Relaxed structures from a DFT study of Ru at the coincidence interface of Ir(111) with Ti(0001)

They can include metastable forms and reference structures, such as a clean host or a free molecule. Learned potentials proposed many of the starting structures, and made any amorphous part.

A periodic cell (Ir96RuTi52), relaxed in r2SCAN with the first 29 atoms held:
149
Lattice="10.8748 0 0 -5.4374 9.4178 0 -5.4374 3.1393 22.3239" pbc="T T T"
Ti -0.002 6.284 19.04
Ti -1.006 3.312 19.089
Ti 2.098 4.224 19.104
Ti -5.723 4.814 19.077
Ti -2.835 5.494 19.104
Ti 3.073 6.9 19.089
Ti -4.778 7.693 19.085
Ti -2.073 8.639 19.089
Ti 0.731 9.132 19.104
Ti -7.268 9.715 19.085
Ti -4.272 10.86 19.085
Ti -1.306 11.481 19.077
Ti -9.289 11.973 19.077
Ir 2.733 3.051 21.202
Ir 5.435 3.144 21.175
Ir -2.685 3.217 21.197
Ir 0.084 3.154 21.236
Ir -4.169 5.532 21.202
Ir -1.327 5.504 21.198
Ir 1.336 5.526 21.198
Ir 3.996 5.493 21.197
Ir -2.755 7.774 21.236
Ir -0.015 7.821 21.198
Ir 2.666 7.923 21.236
Ir -1.316 10.141 21.197
Ir 1.43 10.268 21.202
Ir -5.53 7.881 21.323
Ir -4.059 10.115 21.323
Ir -6.73 10.272 21.323
Ir -0.011 1.57 1.172
Ir 2.707 1.585 1.172
Ir 5.463 1.578 1.168
Ir 8.166 1.56 1.168
Ir -1.394 3.926 1.196
Ir 1.324 3.92 1.194
Ir 4.07 3.917 1.17
Ir 6.79 3.951 1.169
Ir -2.705 6.331 1.192
Ir 0.006 6.289 1.23
Ir 2.751 6.259 1.195
Ir 5.458 6.303 1.169
Ir 1.399 8.615 1.192
Ir 4.101 8.634 1.171
Ir -4.07 8.664 1.171
Ir -1.34 8.682 1.197
Ir 1.369 0.805 3.389
Ir 4.093 0.812 3.391
Ir 6.811 0.794 3.386
Ir 9.522 0.792 3.386
Ir -0.006 3.145 3.391
Ir 8.151 3.146 3.384
Ir 2.727 3.154 3.395
Ir 5.449 3.152 3.385
Ir -1.359 5.507 3.403
Ir 1.374 5.501 3.405
Ir 4.102 5.499 3.389
Ir 6.809 5.511 3.387
Ir -2.703 7.881 3.392
Ir 0.018 7.869 3.402
Ir 2.744 7.851 3.39
Ir 5.456 7.862 3.387
Ir -1.346 2.373 5.597
Ir 1.377 2.36 5.602
Ir 4.095 2.363 5.607
Ir 6.811 2.372 5.602
Ir -2.722 4.728 5.599
Ir 0.01 4.719 5.593
Ir 2.731 4.714 5.608
Ir 5.438 4.721 5.607
Ir -4.074 7.082 5.593
Ir -1.344 7.079 5.596
Ir 1.383 7.081 5.6
Ir 4.089 7.08 5.6
Ir -5.42 9.437 5.596
Ir -2.694 9.434 5.603
Ir 0.031 9.437 5.612
Ir 2.747 9.443 5.607
Ir 0.016 1.574 7.831
Ir 2.745 1.565 7.846
Ir 5.468 1.597 7.818
Ir 8.172 1.603 7.827
Ir 1.366 3.91 7.798
Ir 4.088 3.92 7.83
Ir 6.793 3.942 7.813
Ir -1.371 3.956 7.797
Ir -2.725 6.313 7.785
Ir 0.02 6.3 7.788
Ir 2.736 6.279 7.809
Ir 5.437 6.291 7.812
Ir -1.31 8.641 7.809
Ir 4.11 8.645 7.834
Ir -4.049 8.656 7.811
Ir 1.421 8.662 7.813
Ir 0.002 3.2 10.034
Ir 1.324 5.46 10.021
Ir -1.339 5.566 10.024
Ir 0.158 7.848 10.042
Ir -2.652 7.925 10.048
Ir 2.692 3.103 10.108
Ir -2.713 3.231 10.094
Ir -4.117 5.508 10.077
Ir 4.029 5.473 10.087
Ir 2.829 7.847 10.146
Ir -5.36 7.888 10.076
Ru -4.064 10.203 10.058
Ir -1.237 10.183 10.069
Ir -6.739 10.267 10.118
Ir 1.433 10.257 10.127
Ir 5.45 3.165 10.194
Ti -2.875 6.416 12.022
Ti -2.379 10.598 12.143
Ti -2.232 2.144 12.246
Ti 0.66 2.317 12.198
Ti 3.771 3.815 12.222
Ti -0.59 4.754 12.211
Ti 1.974 6.114 12.222
Ti 4.982 6.398 12.172
Ti -0.752 8.129 12.2
Ti 2.021 8.86 12.246
Ti -6.212 9.09 12.241
Ti 0.273 10.966 12.331
Ti -4.19 4.095 12.363
Ir -3.812 8.669 12.488
Ti 1.897 4.048 14.398
Ti 0.012 6.385 14.428
Ti -0.882 3.265 14.533
Ti 4.935 4.842 14.527
Ti 3.068 7.06 14.508
Ti -2.183 8.466 14.534
Ti 4.107 2.049 14.577
Ti -3.829 2.531 14.616
Ti -2.85 5.466 14.569
Ti -4.978 7.613 14.57
Ti 0.629 9.165 14.55
Ti -7.274 9.917 14.603
Ti -4.287 10.499 14.591
Ti 1.689 5.808 16.717
Ti 0.853 2.943 16.784
Ti 3.703 3.696 16.829
Ti -4.175 4.322 16.817
Ti -1.195 5.023 16.752
Ti -6.256 6.541 16.845
Ti -3.305 7.2 16.78
Ti -0.501 7.926 16.795
Ti 2.387 8.647 16.782
Ti -5.472 9.368 16.84
Ti -2.575 10.118 16.803
Ti -7.516 11.559 16.848
Ti 0.344 10.815 16.859

A periodic cell (Ir96Ti52), relaxed in r2SCAN with the first 29 atoms held:
148
Lattice="10.8748 0 0 -5.4374 9.4178 0 -5.4374 3.1393 22.3239" pbc="T T T"
Ti -0.002 6.284 19.04
Ti -1.006 3.312 19.089
Ti 2.098 4.224 19.104
Ti -5.723 4.814 19.077
Ti -2.835 5.494 19.104
Ti 3.073 6.9 19.089
Ti -4.778 7.693 19.085
Ti -2.073 8.639 19.089
Ti 0.731 9.132 19.104
Ti -7.268 9.715 19.085
Ti -4.272 10.86 19.085
Ti -1.306 11.481 19.077
Ti -9.289 11.973 19.077
Ir 2.733 3.051 21.202
Ir 5.435 3.144 21.175
Ir -2.685 3.217 21.197
Ir 0.084 3.154 21.236
Ir -4.169 5.532 21.202
Ir -1.327 5.504 21.198
Ir 1.336 5.526 21.198
Ir 3.996 5.493 21.197
Ir -2.755 7.774 21.236
Ir -0.015 7.821 21.198
Ir 2.666 7.923 21.236
Ir -1.316 10.141 21.197
Ir 1.43 10.268 21.202
Ir -5.53 7.881 21.323
Ir -4.059 10.115 21.323
Ir -6.73 10.272 21.323
Ir -0.013 1.567 1.176
Ir 2.704 1.584 1.175
Ir 5.463 1.575 1.171
Ir 8.165 1.559 1.173
Ir -1.397 3.922 1.196
Ir 1.322 3.919 1.196
Ir 4.068 3.913 1.172
Ir 6.789 3.95 1.182
Ir -2.706 6.331 1.195
Ir 0.004 6.289 1.23
Ir 2.751 6.257 1.198
Ir 5.456 6.301 1.171
Ir 1.397 8.614 1.197
Ir 4.1 8.632 1.173
Ir -4.072 8.662 1.172
Ir -1.341 8.681 1.196
Ir 1.365 0.801 3.397
Ir 4.089 0.808 3.395
Ir 6.806 0.788 3.399
Ir 9.52 0.785 3.392
Ir -0.008 3.143 3.395
Ir 2.721 3.15 3.396
Ir 5.447 3.149 3.394
Ir 8.152 3.142 3.389
Ir -1.36 5.508 3.401
Ir 1.369 5.497 3.404
Ir 4.095 5.496 3.394
Ir 6.808 5.509 3.396
Ir 2.742 7.846 3.396
Ir -2.706 7.878 3.392
Ir 0.015 7.865 3.406
Ir 5.453 7.86 3.388
Ir 1.366 2.349 5.609
Ir -1.361 2.375 5.586
Ir 4.105 2.365 5.59
Ir 6.809 2.368 5.614
Ir -2.72 4.726 5.608
Ir 0.004 4.715 5.602
Ir 2.726 4.701 5.612
Ir 5.443 4.717 5.605
Ir -4.073 7.067 5.584
Ir -1.352 7.089 5.611
Ir 1.382 7.078 5.608
Ir 4.092 7.074 5.609
Ir -5.422 9.431 5.615
Ir -2.707 9.431 5.61
Ir 0.025 9.436 5.621
Ir 2.748 9.437 5.616
Ir 8.173 1.603 7.827
Ir 1.355 3.897 7.796
Ir 4.099 3.914 7.808
Ir 6.794 3.942 7.824
Ir -1.374 3.958 7.805
Ir -2.729 6.322 7.812
Ir 0.014 6.295 7.785
Ir 2.733 6.256 7.816
Ir 5.443 6.276 7.822
Ir 4.106 8.633 7.843
Ir -4.051 8.657 7.845
Ir -1.304 8.662 7.818
Ir 1.418 8.663 7.825
Ir 0.002 1.569 7.879
Ir 2.73 1.572 7.854
Ir 5.454 1.586 7.851
Ir 1.318 5.449 9.984
Ir -1.35 5.585 10.024
Ir 0.117 7.849 10.046
Ti -4.005 10.224 10
Ir 2.669 3.123 10.052
Ir 5.428 3.139 10.139
Ir -2.71 3.24 10.104
Ir -0.05 3.155 10.15
Ir 4.036 5.454 10.136
Ir -4.099 5.575 10.12
Ir 2.807 7.795 10.105
Ir -5.393 7.905 10.121
Ir -2.66 7.934 10.091
Ir -6.749 10.187 10.12
Ir -1.299 10.199 10.127
Ir 1.452 10.249 10.168
Ti -2.138 2.042 12.213
Ti 3.798 3.752 12.219
Ti -4.177 4.177 12.209
Ti -1.157 4.799 12.246
Ti 1.747 6.019 12.241
Ti -3.444 7.028 12.223
Ti -0.732 7.946 12.236
Ti 2.247 8.805 12.227
Ti 0.134 10.808 12.23
Ti 1.087 2.869 12.262
Ti 4.656 6.545 12.26
Ti -5.544 9.307 12.272
Ir -2.791 9.808 12.529
Ti -3.831 2.568 14.468
Ti -0.87 3.287 14.523
Ti 2.061 4.228 14.506
Ti 5.055 4.819 14.504
Ti -2.911 5.482 14.473
Ti -0.048 6.276 14.46
Ti 2.967 7.045 14.53
Ti 0.791 9.1 14.525
Ti -7.146 9.843 14.547
Ti -1.493 11.356 14.465
Ti -4.986 7.726 14.552
Ti -2.139 8.48 14.59
Ti -4.219 10.613 14.571
Ti 0.833 2.963 16.783
Ti 3.75 3.661 16.815
Ti -4.137 4.311 16.824
Ti -1.237 5.036 16.768
Ti 1.666 5.853 16.774
Ti -6.256 6.545 16.818
Ti -3.307 7.162 16.795
Ti -0.461 7.936 16.791
Ti 2.437 8.673 16.803
Ti -2.577 10.17 16.821
Ti 0.313 10.843 16.791
Ti -7.547 11.536 16.812
Ti -5.454 9.414 16.865

A periodic cell (Ir95RuTi52), relaxed in r2SCAN with the first 29 atoms held:
148
Lattice="10.8748 0 0 -5.4374 9.4178 0 -5.4374 3.1393 22.3239" pbc="T T T"
Ti -0.002 6.284 19.04
Ti -1.006 3.312 19.089
Ti 2.098 4.224 19.104
Ti -5.723 4.814 19.077
Ti -2.835 5.494 19.104
Ti 3.073 6.9 19.089
Ti -4.778 7.693 19.085
Ti -2.073 8.639 19.089
Ti 0.731 9.132 19.104
Ti -7.268 9.715 19.085
Ti -4.272 10.86 19.085
Ti -1.306 11.481 19.077
Ti -9.289 11.973 19.077
Ir 2.733 3.051 21.202
Ir 5.435 3.144 21.175
Ir -2.685 3.217 21.197
Ir 0.084 3.154 21.236
Ir -4.169 5.532 21.202
Ir -1.327 5.504 21.198
Ir 1.336 5.526 21.198
Ir 3.996 5.493 21.197
Ir -2.755 7.774 21.236
Ir -0.015 7.821 21.198
Ir 2.666 7.923 21.236
Ir -1.316 10.141 21.197
Ir 1.43 10.268 21.202
Ir -5.53 7.881 21.323
Ir -4.059 10.115 21.323
Ir -6.73 10.272 21.323
Ir -0.02 1.564 1.172
Ir 2.699 1.581 1.172
Ir 5.457 1.574 1.17
Ir 8.158 1.556 1.173
Ir -1.403 3.92 1.197
Ir 1.317 3.915 1.196
Ir 4.064 3.91 1.171
Ir 6.784 3.949 1.171
Ir -2.713 6.326 1.196
Ir -0.002 6.284 1.231
Ir 2.745 6.252 1.198
Ir 5.45 6.296 1.173
Ir 1.391 8.61 1.196
Ir 4.094 8.629 1.174
Ir -4.08 8.658 1.173
Ir -1.348 8.678 1.198
Ir 1.356 0.798 3.384
Ir 4.079 0.805 3.394
Ir 6.795 0.787 3.391
Ir 9.51 0.781 3.39
Ir -0.019 3.135 3.393
Ir 2.714 3.145 3.396
Ir 5.435 3.144 3.397
Ir 8.14 3.137 3.395
Ir -1.37 5.5 3.402
Ir 1.362 5.49 3.403
Ir 4.088 5.489 3.39
Ir 6.796 5.502 3.397
Ir 2.734 7.841 3.395
Ir -2.718 7.873 3.393
Ir 0.006 7.86 3.403
Ir 5.443 7.854 3.39
Ir 1.355 2.342 5.606
Ir -1.363 2.361 5.606
Ir 4.08 2.352 5.614
Ir 6.8 2.365 5.612
Ir -2.736 4.725 5.609
Ir -0.008 4.706 5.599
Ir 2.716 4.696 5.608
Ir 5.426 4.715 5.613
Ir -4.092 7.077 5.607
Ir -1.364 7.078 5.599
Ir 1.367 7.067 5.599
Ir 4.075 7.074 5.617
Ir -5.444 9.419 5.614
Ir -2.719 9.423 5.605
Ir 0.018 9.43 5.608
Ir 2.737 9.426 5.616
Ir -0.027 1.566 7.829
Ir 2.734 1.566 7.828
Ir 5.456 1.583 7.827
Ir 8.157 1.583 7.827
Ir 1.345 3.888 7.802
Ir 4.077 3.91 7.827
Ir 6.778 3.937 7.827
Ir -1.394 3.954 7.804
Ir 2.714 6.248 7.803
Ir -2.749 6.314 7.803
Ir -0.001 6.283 7.769
Ir 5.417 6.281 7.829
Ir 1.411 8.645 7.803
Ru 4.087 8.615 7.824
Ir -4.077 8.655 7.829
Ir -1.32 8.652 7.804
Ir 1.291 5.435 9.998
Ir -1.381 5.587 9.999
Ir 0.089 7.826 9.998
Ir -0.086 3.134 10.087
Ir 2.68 3.072 10.124
Ir 5.437 3.144 10.146
Ir -2.734 3.235 10.119
Ir 4.003 5.44 10.12
Ir -4.124 5.564 10.125
Ir 2.769 7.785 10.072
Ir -5.427 7.884 10.113
Ir -2.685 7.929 10.085
Ir -6.777 10.177 10.109
Ir -4.117 10.199 10.126
Ir -1.271 10.173 10.117
Ir 1.44 10.211 10.122
Ti -2.097 2.06 12.216
Ti 1.006 2.97 12.237
Ti 3.853 3.726 12.247
Ti -4.131 4.222 12.249
Ti -1.166 4.842 12.24
Ti 1.83 5.981 12.24
Ti 4.703 6.57 12.219
Ti -3.366 7.064 12.236
Ti -0.655 8.002 12.24
Ti 2.37 8.801 12.232
Ti -2.599 10.205 12.218
Ti 0.288 10.886 12.247
Ti -5.432 9.419 12.284
Ti -3.757 2.603 14.497
Ti -0.846 3.31 14.525
Ti 2.088 4.154 14.497
Ti 5.068 4.861 14.498
Ti -2.879 5.539 14.498
Ti 0.003 6.277 14.459
Ti 2.995 7.03 14.525
Ti -2.144 8.498 14.526
Ti 0.801 9.145 14.497
Ti -7.121 9.861 14.549
Ti -1.301 11.376 14.498
Ti -4.975 7.739 14.55
Ti -4.209 10.657 14.552
Ti 0.846 2.972 16.797
Ti 3.76 3.679 16.826
Ti -4.134 4.324 16.825
Ti -1.225 5.042 16.771
Ti 1.685 5.841 16.771
Ti -6.235 6.555 16.825
Ti -3.291 7.204 16.796
Ti -0.462 7.961 16.77
Ti 2.443 8.672 16.796
Ti -2.556 10.163 16.826
Ti 0.371 10.84 16.825
Ti -7.523 11.546 16.827
Ti -5.44 9.421 16.865

A periodic cell (Ir95RuTi52), relaxed in r2SCAN with the first 29 atoms held:
148
Lattice="10.8748 0 0 -5.4374 9.4178 0 -5.4374 3.1393 22.3239" pbc="T T T"
Ti -0.002 6.284 19.04
Ti -1.006 3.312 19.089
Ti 2.098 4.224 19.104
Ti -5.723 4.814 19.077
Ti -2.835 5.494 19.104
Ti 3.073 6.9 19.089
Ti -4.778 7.693 19.085
Ti -2.073 8.639 19.089
Ti 0.731 9.132 19.104
Ti -7.268 9.715 19.085
Ti -4.272 10.86 19.085
Ti -1.306 11.481 19.077
Ti -9.289 11.973 19.077
Ir 2.733 3.051 21.202
Ir 5.435 3.144 21.175
Ir -2.685 3.217 21.197
Ir 0.084 3.154 21.236
Ir -4.169 5.532 21.202
Ir -1.327 5.504 21.198
Ir 1.336 5.526 21.198
Ir 3.996 5.493 21.197
Ir -2.755 7.774 21.236
Ir -0.015 7.821 21.198
Ir 2.666 7.923 21.236
Ir -1.316 10.141 21.197
Ir 1.43 10.268 21.202
Ir -5.53 7.881 21.323
Ir -4.059 10.115 21.323
Ir -6.73 10.272 21.323
Ir -0.018 1.564 1.172
Ir 2.699 1.581 1.174
Ir 5.457 1.573 1.171
Ir 8.158 1.556 1.173
Ir -1.403 3.921 1.196
Ir 1.318 3.915 1.196
Ir 4.065 3.91 1.171
Ir 6.784 3.949 1.169
Ir -2.712 6.326 1.195
Ir -0.001 6.285 1.231
Ir 2.745 6.252 1.198
Ir 5.45 6.296 1.173
Ir 1.392 8.61 1.196
Ir 4.094 8.628 1.173
Ir -4.079 8.659 1.173
Ir -1.348 8.678 1.198
Ir 1.356 0.797 3.39
Ir 4.079 0.805 3.396
Ir 6.796 0.786 3.397
Ir 9.511 0.782 3.389
Ir -0.021 3.137 3.387
Ir 2.714 3.143 3.398
Ir 5.438 3.145 3.392
Ir 8.141 3.138 3.394
Ir -1.37 5.499 3.402
Ir 1.361 5.488 3.403
Ir 4.089 5.489 3.396
Ir 6.797 5.502 3.396
Ir 2.733 7.84 3.394
Ir -2.717 7.87 3.389
Ir 0.005 7.859 3.403
Ir 5.445 7.853 3.389
Ir 1.363 2.34 5.617
Ir 4.073 2.346 5.625
Ir -1.359 2.362 5.604
Ir 6.798 2.365 5.613
Ir -2.735 4.724 5.609
Ir -0.007 4.704 5.599
Ir 2.714 4.693 5.609
Ir 5.427 4.71 5.613
Ir -4.089 7.076 5.606
Ir -1.365 7.077 5.599
Ir 1.367 7.065 5.6
Ir 4.077 7.062 5.607
Ir -5.437 9.421 5.605
Ir -2.716 9.428 5.616
Ir 0.015 9.429 5.61
Ir 2.732 9.429 5.608
Ir -0.012 1.573 7.828
Ru 2.736 1.567 7.821
Ir 5.443 1.583 7.827
Ir 8.153 1.591 7.828
Ir 1.352 3.879 7.804
Ir 4.071 3.899 7.828
Ir 6.776 3.935 7.827
Ir -1.391 3.954 7.804
Ir 2.71 6.238 7.805
Ir -2.747 6.314 7.802
Ir -0.001 6.282 7.771
Ir 5.423 6.269 7.829
Ir 1.4 8.645 7.803
Ir 4.09 8.618 7.829
Ir -4.061 8.663 7.829
Ir -1.324 8.659 7.805
Ir 1.293 5.432 10
Ir -1.38 5.587 9.997
Ir 0.09 7.825 10.001
Ir -0.081 3.132 10.085
Ir 2.685 3.069 10.114
Ir 5.437 3.141 10.147
Ir -2.733 3.235 10.119
Ir 4.006 5.437 10.118
Ir -4.122 5.562 10.125
Ir 2.769 7.782 10.085
Ir -5.423 7.883 10.125
Ir -2.683 7.929 10.086
Ir -6.773 10.178 10.124
Ir -4.11 10.201 10.111
Ir -1.271 10.173 10.109
Ir 1.439 10.21 10.122
Ti -2.092 2.063 12.219
Ti 1.002 2.979 12.235
Ti 3.851 3.73 12.242
Ti -4.132 4.222 12.25
Ti -1.169 4.846 12.24
Ti 1.822 5.992 12.241
Ti 4.697 6.574 12.222
Ti -3.373 7.067 12.236
Ti -0.663 8.004 12.24
Ti 2.37 8.806 12.235
Ti -2.601 10.219 12.212
Ti 0.29 10.889 12.246
Ti -5.43 9.419 12.285
Ti -3.757 2.603 14.497
Ti -0.847 3.315 14.527
Ti 2.089 4.157 14.495
Ti 5.066 4.862 14.497
Ti -2.88 5.542 14.498
Ti 0 6.279 14.459
Ti 2.993 7.032 14.528
Ti -2.149 8.503 14.523
Ti 0.798 9.147 14.496
Ti -1.302 11.379 14.495
Ti -4.977 7.741 14.554
Ti -7.12 9.863 14.551
Ti -4.21 10.661 14.55
Ti 0.846 2.974 16.796
Ti 3.759 3.681 16.826
Ti -4.135 4.326 16.825
Ti -1.227 5.044 16.772
Ti 1.684 5.841 16.772
Ti -6.236 6.556 16.826
Ti -3.292 7.206 16.796
Ti -0.464 7.964 16.769
Ti 2.441 8.673 16.796
Ti -2.557 10.165 16.825
Ti 0.37 10.842 16.825
Ti -7.523 11.547 16.827
Ti -5.44 9.423 16.866

A periodic cell (Ir96RuTi52), relaxed in r2SCAN with the first 29 atoms held:
149
Lattice="10.8748 0 0 -5.4374 9.4178 0 -5.4374 3.1393 22.3239" pbc="T T T"
Ti -0.002 6.284 19.04
Ti -1.006 3.312 19.089
Ti 2.098 4.224 19.104
Ti -5.723 4.814 19.077
Ti -2.835 5.494 19.104
Ti 3.073 6.9 19.089
Ti -4.778 7.693 19.085
Ti -2.073 8.639 19.089
Ti 0.731 9.132 19.104
Ti -7.268 9.715 19.085
Ti -4.272 10.86 19.085
Ti -1.306 11.481 19.077
Ti -9.289 11.973 19.077
Ir 2.733 3.051 21.202
Ir 5.435 3.144 21.175
Ir -2.685 3.217 21.197
Ir 0.084 3.154 21.236
Ir -4.169 5.532 21.202
Ir -1.327 5.504 21.198
Ir 1.336 5.526 21.198
Ir 3.996 5.493 21.197
Ir -2.755 7.774 21.236
Ir -0.015 7.821 21.198
Ir 2.666 7.923 21.236
Ir -1.316 10.141 21.197
Ir 1.43 10.268 21.202
Ir -5.53 7.881 21.323
Ir -4.059 10.115 21.323
Ir -6.73 10.272 21.323
Ir -0.015 1.565 1.17
Ir 2.703 1.581 1.171
Ir 5.462 1.573 1.168
Ir 8.162 1.557 1.17
Ir -1.398 3.921 1.196
Ir 1.322 3.916 1.194
Ir 4.068 3.911 1.167
Ir 6.788 3.947 1.167
Ir -2.707 6.327 1.192
Ir 0.003 6.286 1.23
Ir 2.75 6.254 1.196
Ir 5.456 6.297 1.166
Ir 1.395 8.611 1.194
Ir 4.098 8.629 1.171
Ir -4.073 8.659 1.17
Ir -1.342 8.678 1.195
Ir 1.364 0.797 3.384
Ir 4.088 0.806 3.389
Ir 6.803 0.787 3.392
Ir 9.516 0.783 3.386
Ir -0.012 3.14 3.389
Ir 2.721 3.145 3.389
Ir 5.444 3.145 3.389
Ir 8.147 3.138 3.39
Ir -1.363 5.501 3.401
Ir 1.37 5.492 3.401
Ir 4.098 5.489 3.386
Ir 6.804 5.502 3.386
Ir 2.741 7.84 3.392
Ir -2.708 7.872 3.39
Ir 0.014 7.86 3.404
Ir 5.451 7.852 3.381
Ir 1.367 2.346 5.598
Ir 4.088 2.349 5.607
Ir -1.357 2.368 5.598
Ir 6.806 2.365 5.609
Ir -2.722 4.724 5.604
Ir 0.005 4.713 5.594
Ir 2.73 4.697 5.602
Ir 5.442 4.708 5.607
Ir -4.078 7.072 5.598
Ir -1.354 7.078 5.597
Ir 1.379 7.071 5.596
Ir 4.09 7.066 5.6
Ir -5.427 9.423 5.589
Ir -2.704 9.421 5.596
Ir 0.024 9.429 5.609
Ir 2.74 9.429 5.601
Ir -0.014 1.583 7.799
Ir 2.729 1.559 7.833
Ir 5.455 1.582 7.83
Ir 8.161 1.59 7.827
Ir 1.367 3.9 7.788
Ir 4.092 3.904 7.823
Ir 6.799 3.935 7.829
Ir -1.368 3.956 7.806
Ir 2.725 6.249 7.798
Ir -2.731 6.313 7.801
Ir 0.018 6.29 7.777
Ir 5.432 6.259 7.814
Ir 1.414 8.646 7.806
Ir 4.103 8.63 7.821
Ir -4.059 8.654 7.818
Ir -1.307 8.652 7.806
Ir -0.037 3.167 10.023
Ir 1.323 5.451 10.003
Ir -1.368 5.611 10
Ir 0.126 7.831 10.034
Ir 2.73 3.084 10.099
Ir -2.713 3.226 10.114
Ir 4.026 5.44 10.109
Ir -4.109 5.541 10.142
Ir -5.378 7.839 10.064
Ir 2.811 7.793 10.077
Ir -2.685 7.924 10.076
Ir -6.802 10.197 10.103
Ir -4.137 10.196 10.073
Ir -1.293 10.168 10.143
Ir 1.402 10.242 10.105
Ir 5.455 3.137 10.155
Ti -2.502 1.933 12.239
Ti 1.256 3.638 12.159
Ti -1.31 4.715 12.178
Ti 1.92 6.154 12.236
Ti -3.382 7.049 12.234
Ti -0.785 8.045 12.219
Ti 2.085 8.763 12.173
Ti -2.772 10.295 12.166
Ti 3.94 3.719 12.283
Ti -4.159 4.204 12.293
Ti 4.785 6.364 12.274
Ti -5.852 8.943 12.273
Ti 0.126 10.847 12.296
Ru -0.074 1.817 12.358
Ti -0.001 6.247 14.412
Ti -0.9 3.31 14.504
Ti -2.863 5.539 14.501
Ti 3.053 7.134 14.544
Ti -2.162 8.522 14.525
Ti 0.791 9.117 14.512
Ti -4.27 10.655 14.524
Ti -1.402 11.355 14.508
Ti -3.855 2.612 14.552
Ti 2.206 4.263 14.586
Ti 5.09 4.816 14.587
Ti -4.938 7.663 14.618
Ti -7.188 9.92 14.563
Ti 0.824 2.971 16.767
Ti 3.772 3.652 16.849
Ti -4.114 4.344 16.841
Ti -1.199 5.056 16.762
Ti 1.665 5.897 16.765
Ti -6.272 6.536 16.836
Ti -3.283 7.198 16.811
Ti -0.477 7.938 16.762
Ti 2.437 8.702 16.808
Ti -5.473 9.421 16.841
Ti -2.591 10.155 16.822
Ti 0.328 10.828 16.822
Ti -7.523 11.565 16.83

A slab (Ir96RuTi52, net moment 10 μB), relaxed in r2SCAN with the first 29 atoms held:
149
Lattice="10.8748 0 0 -5.4374 9.4178 0 0 0 33.02" pbc="T T F"
Ti -0.003 6.283 13.247
Ti 9.043 0.296 13.292
Ti 1.164 1.442 13.292
Ti 4.13 2.063 13.284
Ti 7.022 2.554 13.284
Ti -1.007 3.311 13.296
Ti 2.098 4.223 13.311
Ti 5.151 4.813 13.284
Ti -2.836 5.494 13.311
Ti 3.072 6.899 13.296
Ti 6.096 7.692 13.292
Ti -2.074 8.638 13.296
Ti 0.731 9.131 13.311
Ir 4.12 0.722 15.404
Ir 6.867 0.849 15.409
Ir 2.732 3.05 15.409
Ir 5.435 3.143 15.382
Ir 0.083 3.153 15.443
Ir 8.189 3.216 15.404
Ir -1.328 5.503 15.405
Ir 1.335 5.525 15.405
Ir 3.995 5.492 15.404
Ir 6.705 5.531 15.409
Ir -2.756 7.773 15.443
Ir -0.016 7.82 15.405
Ir 2.665 7.922 15.443
Ir 1.378 0.697 15.53
Ir 9.582 0.853 15.53
Ir 5.344 7.88 15.53
Ru 5.95 5.772 5.038
Ti 3.946 3.816 6.445
Ti 2.859 0.806 6.543
Ti 5.809 1.415 6.494
Ti 8.892 2.098 6.545
Ti 0.858 2.942 6.53
Ti -1.35 5.082 6.452
Ti 1.641 5.792 6.461
Ti -3.431 7.153 6.478
Ti -0.404 7.934 6.494
Ti 2.475 8.755 6.491
Ti 5.465 9.315 6.478
Ti 6.682 4.367 6.704
Ti 4.642 6.514 6.754
Ti 4.169 2.017 8.63
Ti 2.183 4.122 8.617
Ti -0.006 6.22 8.626
Ti -2.07 8.481 8.611
Ti 9.263 0.368 8.673
Ti 1.141 1.234 8.678
Ti 7.159 2.53 8.68
Ti -0.882 3.463 8.653
Ti -2.861 5.635 8.744
Ti 2.808 7.037 8.675
Ti 0.814 9.178 8.652
Ti 5.976 7.822 8.785
Ti 5.006 4.777 8.889
Ti 2.884 0.736 11.01
Ti 5.797 1.445 11.036
Ti 8.802 2.107 11.027
Ti 0.845 3.001 11
Ti 6.796 4.305 11.032
Ti -1.222 5.041 11.014
Ti 1.707 5.827 10.992
Ti 4.614 6.615 11.011
Ti -3.264 7.219 11.024
Ti -0.46 7.969 10.983
Ti 2.424 8.678 11.01
Ti -0.001 0.03 11.09
Ti 3.711 3.636 11.063
Ir 5.451 0.017 17.704
Ir 8.162 0.047 17.727
Ir 1.389 2.331 17.727
Ir 4.093 2.348 17.708
Ir -1.35 2.399 17.729
Ir 6.795 2.379 17.708
Ir 0.018 4.713 17.701
Ir 2.72 4.693 17.704
Ir 5.417 4.704 17.707
Ir 8.134 4.721 17.704
Ir -1.373 7.05 17.701
Ir 1.348 7.086 17.701
Ir 4.036 7.058 17.729
Ir 6.754 7.054 17.727
Ir -2.692 9.392 17.729
Ir -0.002 0.004 17.76
Ir 0.003 1.578 19.936
Ir 2.73 1.56 19.926
Ir 5.445 1.572 19.921
Ir 8.161 1.592 19.927
Ir -1.359 3.944 19.923
Ir 1.359 3.922 19.924
Ir 4.071 3.921 19.92
Ir 6.793 3.937 19.921
Ir -2.726 6.286 19.924
Ir -0.001 6.283 19.921
Ir 2.703 6.276 19.923
Ir 5.418 6.28 19.927
Ir -4.077 8.632 19.936
Ir -1.347 8.628 19.923
Ir 1.365 8.64 19.924
Ir 4.072 8.639 19.936
Ir 4.08 0.789 22.147
Ir 6.796 0.789 22.148
Ir 2.717 3.143 22.148
Ir 5.436 3.143 22.142
Ir 8.153 3.146 22.147
Ir 4.076 5.495 22.147
Ir 6.795 5.498 22.148
Ir 1.361 0.789 22.151
Ir 9.513 0.791 22.152
Ir -0.001 3.147 22.151
Ir -1.36 5.498 22.151
Ir 1.357 5.498 22.151
Ir 5.435 7.85 22.152
Ir -2.716 7.85 22.151
Ir -0.001 7.852 22.151
Ir 2.714 7.85 22.151
Ir -0.001 0.005 24.358
Ir 2.72 0.003 24.358
Ir 5.438 0.004 24.359
Ir 8.155 0.005 24.359
Ir -1.361 2.361 24.358
Ir 1.359 2.358 24.359
Ir 4.078 2.358 24.357
Ir 6.795 2.361 24.357
Ir -2.721 4.715 24.359
Ir -0.001 4.714 24.361
Ir 2.717 4.711 24.359
Ir 5.435 4.712 24.357
Ir -4.08 7.067 24.359
Ir -1.359 7.068 24.361
Ir 1.358 7.067 24.361
Ir 4.075 7.067 24.358
Ir 0 1.574 26.53
Ir 2.718 1.573 26.529
Ir 5.439 1.574 26.529
Ir 8.157 1.574 26.529
Ir -1.362 3.929 26.531
Ir 1.357 3.927 26.531
Ir 4.077 3.926 26.529
Ir 6.795 3.93 26.529
Ir -2.719 6.286 26.532
Ir 0 6.283 26.532
Ir 2.719 6.281 26.531
Ir 5.436 6.283 26.529
Ir -4.078 8.637 26.529
Ir -1.358 8.639 26.531
Ir 1.362 8.636 26.532
Ir 4.078 8.637 26.53
